Calculated properties

We ran r2SCAN on an O atom (bonded to 3 Ga; 2.85 Å from the defect) at an O vacancy (charge +2; the missing O was bonded to 1 In and 3 Ga; nearest metals Ga at 2.2 Å, In at 2.3 Å, Ga at 2.5 Å, Ga at 2.6 Å and Ga at 3.0 Å) in a-InGaZnO (In:Ga:Zn = 1:3:2) (remark: such values missed their lab check; a learned potential made the glass) and found that its quadrupole coupling C_Q of ¹⁷O is 6.12 MHz and its field-gradient asymmetry η is 0.29. We ran scalar-relativistic r²SCAN on the Ba + Lu system (two neutral atoms in free space) (lowest-energy electronic state found) and found that its highest occupied orbital energy (0.9 Å apart) is -3.13 eV, its highest occupied orbital energy (1 Å apart) is -3.05 eV, its highest occupied orbital energy (1.1 Å apart) is -3.01 eV, its highest occupied orbital energy (1.2 Å apart) is -3.13 eV, its highest occupied orbital energy (1.3 Å apart) is -3.61 eV and its highest occupied orbital energy (1.4 Å apart) is -3.35 eV. We ran LAK on r²SCAN geometries on a Ga atom (bonded to 4 O; 3.63 Å from the defect) at interstitial H (charge -1; as a hydroxyl; nearest metals Ga at 2.4 Å, Zn at 2.4 Å, Zn at 2.7 Å, Zn at 3.1 Å and Zn at 3.2 Å) in amorphous gallium zinc oxide with an atomic Ga:Zn ratio of 1:1 (remark: such values missed their lab check; a learned potential made the glass; metals trap two of the electrons, and in HSE06 such forms are almost never as stable as charge +1; includes a lasting rearrangement of the glass) and found that its quadrupole coupling C_Q of ⁷¹Ga is 16.2 MHz. When Ni12Ca2As7 [P-6, #174] (r2SCAN-optimized geometry) is calculated with LAK, the ballistic conductance per area (across the (0001) plane) is 0.606 ×10¹⁵ S/m², the ballistic conductance per area (across the (10-10) plane) is 0.301 ×10¹⁵ S/m², the ballistic conductance per area (across the (11-20) plane) is 0.298 ×10¹⁵ S/m² and the ballistic conductance per area (across the (10-11) plane) is 0.564 ×10¹⁵ S/m².